First-principles data

compound, symmetry, theory, remark, ΔHf [eV/atom]
ordered In₀.₅Ga₁.₅O₃, "R3, no. 146", PBE, -, -1.7
GaAl₂AsSb₂, "Imm2, no. 44", r²SCAN+D3(BJ), doubtful: it includes the strain energy of another functional's geometry, -0.3
AlVC₂, "P6₃mc, no. 186", revPBE, doubtful: it includes the strain energy of another functional's geometry, 0.1
Mg₄SeSTe₂, "Pm, no. 6", rSCAN, -, -1.3
Cs2Se3, Cmc21, PET-MAD-S 1.6 (machine-learned potential), -, -1.0
CrPS₄, "C2/m, no. 12", SevenNet-0 (machine-learned potential), doubtful: it includes the strain energy of another functional's geometry, -0.4
orthorhombic LaTiO₃, -, PBEsol, -, -3.3
BAs, "P6₃/mmc, no. 194", PET-OMat-S (machine-learned potential), doubtful: it includes the strain energy of another functional's geometry, 0.4
ordered AuBr₀.₂₅Cl₀.₇₅, "Imm2, no. 44", PBE+D3(BJ), -, -0.2
Cu3TaSe4, P-43m, r2SCAN, doubtful: it includes the strain energy of another functional's geometry, -0.6
InGa₅Al₄Sb₁₀, "Pm, no. 6", PET-OMAD-S (machine-learned potential), -, -0.1
In3Ga2P4As, R3m, LDA, doubtful: it includes the strain energy of another functional's geometry, -0.2